Computed values

Calculations on a surface Ti atom (bonded to 4 O and 2 F, and to O of the adsorbate; 1.5 Å below the adsorbate-free surface's top heavy atom) beside intact adsorbed MeOH on fluorinated rutile TiO2(110) slab with 5.2 singly coordinated and 5.2 bridge-bonded F atoms per nm² of surface (surface coverage 0.87 nm⁻²) with HSE06 ΔSCF on r2SCAN+rVV10 geometries (remark: its lab check passed, but had no case like this; one of several forms of this termination; the surface is metastable, as it has a lower form; less sure, as electrons probably drifted into a level that the hole pulls down; less sure for a transition metal in a compound) yield a ΔEB(Ti 2p3/2) relative to the substrate line of 0.80 eV.
Calculations on a surface Ti atom (bonded to 7 Si, and to O of the adsorbate; level with the adsorbate-free surface's top heavy atom) beside intact adsorbed HCHO on bare C54-TiSi2(001) (coverage 0.64 per nm²) with r2SCAN ΔSCF on r2SCAN+rVV10 geometries (remark: its lab check passed, but had no case like this; the thin slab distorts; the surface is metastable, as it has a lower form) yield a ΔEB(Ti 2p3/2) relative to the substrate line of 0.58 eV, a ΔBE_initial(Ti 2p3/2) vs. substrate peak of 0.92 eV and a final-state relaxation term in BE(Ti 2p3/2) − BE(substrate Ti 2p3/2) of -0.34 eV.
Calculations on a Ti atom (bonded to 4 Br, and to N of the surface) of intact adsorbed TiBr4 on clean TiN(100) slab (surface coverage 0.86 nm⁻²) with RPBE ΔSCF on r2SCAN+rVV10 geometries (remark: not checked against measurements; less sure for a transition metal in a compound) yield a work-function-corrected Ti 2p3/2 binding energy shift vs. Ti with 4 bonded Br neighbours in TiBr4 vapour (Φ of the adsorbate-free surface added) of -6.40 eV.
Calculations on a Ti atom (in C6H18N3Ti; bonded to 3 N, and to 2 O of the surface) of the adsorbed product of the step O-H* + Ti(NMe2)4 → O-Ti(NMe2)3* + HNMe2 on (0001) face of hexagonal-phase La2O3 after hydroxylation, with OH at an areal density of 10.0 nm⁻² (surface coverage 0.83 nm⁻²) with PBEsol ΔSCF on r2SCAN+rVV10 geometries (remark: not checked against measurements; one of several forms of this termination; the surface is metastable, as it has a lower form; the product may have lower forms; a little less sure, as it converged slowly; less sure for a transition metal in a compound) yield a core-level Ti 2p3/2 binding-energy shift (relative to Ti bonded to 4 N in gaseous Ti(NMe2)4) of -0.92 eV.